[LAK on r²SCAN geometries] amorphous InGaZnO4 with a low mass density of 4.75 g cm⁻³, Zn atom (neighbours O at 1.90, 1.93 and 1.94 Å; H at 1.76 Å; nearest metal Zn at 2.92 Å; 1.76 Å from the defect) at interstitial H (charge 0; as H on metal; nearest metals Zn at 1.8 Å, Zn at 1.8 Å, In at 2.7 Å, Ga at 2.9 Å and In at 3.1 Å) (remark: a learned potential made the glass; the structure isn't a minimum in HSE06; this form is never the stable one in HSE06): l = 0 component of the spin population in the atom's PAW augmentation sphere = -0.002 electrons, p-projected spin density integrated over the atomic PAW sphere = 0.019 electrons, n_d↑ − n_d↓ in the atom's PAW sphere = 0.050 electrons